ωB97X-D3(BJ) run on gaseous Mo(CO)(PH3), name: carbonyl(phosphine)molybdenum (remark: a ground state's spin is unsure; the neutral has a lower form) finished: Hirshfeld charge q(Mo) = 0.26 e, Hirshfeld charge on the CO ligand = -0.35 e, net Hirshfeld charge of the phosphine fragment = 0.09 e, unpaired spin population on molybdenum from Hirshfeld analysis = 1.93, Hirshfeld spin population on the carbonyl ligand = -0.04, Hirshfeld spin on the phosphine ligand = 0.10
ωB97X-D3(BJ) run on gaseous Mo(C6H6)(CO)⁺, doublet, cation of: (benzene)(carbonyl)molybdenum finished: Hirshfeld charge q(Mo) = 0.62 e, Hirshfeld charge on the benzene ligand = 0.35 e, Hirshfeld charge on the CO ligand = 0.03 e, unpaired spin population on molybdenum from Hirshfeld analysis = 0.85, Hirshfeld spin population on the benzene ligand = 0.15, Hirshfeld spin population on the carbonyl ligand = 0.00
ωB97X-D3(BJ) run on gaseous Mo(iPr)F5⁺, doublet, in loosely held pieces, cation of: pentafluoro(isopropyl)molybdenum (remark: DFT may falsely share the charge between the ion's pieces) finished: Hirshfeld charge q(Mo) = 1.17 e, algebraically smallest Hirshfeld charge of an individual fluorine atom = -0.15 e, max. Hirshfeld charge on one F atom = -0.09 e, unpaired spin population on molybdenum from Hirshfeld analysis = 0.79, minimum Hirshfeld spin population on any F atom = 0.01, maximum Hirshfeld net spin (α − β) at any one fluorine centre = 0.07
ωB97X-D3(BJ) run on gaseous MoF3Cl, name: chlorotrifluoromolybdenum finished: Hirshfeld charge q(Mo) = 0.91 e, net charge on each F atom from Hirshfeld population analysis = -0.24 e, Hirshfeld charge q(Cl) = -0.18 e, unpaired spin population on molybdenum from Hirshfeld analysis = 1.58, Hirshfeld ρ_s per F atom = 0.09, unpaired spin population on chlorine from Hirshfeld analysis = 0.14
ωB97X-D3(BJ) run on gaseous MoCl, name: molybdenum monochloride finished: Hirshfeld charge q(Mo) = 0.32 e, Hirshfeld charge q(Cl) = -0.32 e, unpaired spin population on molybdenum from Hirshfeld analysis = 4.85, unpaired spin population on chlorine from Hirshfeld analysis = 0.15
ωB97X-D3(BJ) run on gaseous MoBr(CO)⁻, quintet, anion of: bromo(carbonyl)molybdenum finished: Hirshfeld charge q(Mo) = -0.01 e, Hirshfeld charge q(Br) = -0.50 e, Hirshfeld charge on the CO ligand = -0.49 e, unpaired spin population on molybdenum from Hirshfeld analysis = 3.83, unpaired spin population on bromine from Hirshfeld analysis = 0.09, Hirshfeld spin population on the carbonyl ligand = 0.08
ωB97X-D3(BJ) run on gaseous Mo(EtCp)⁺, triplet, rearranged, cation of: (ethylcyclopentadienyl)molybdenum finished: Hirshfeld charge q(Mo) = 0.64 e, unpaired spin population on molybdenum from Hirshfeld analysis = 1.79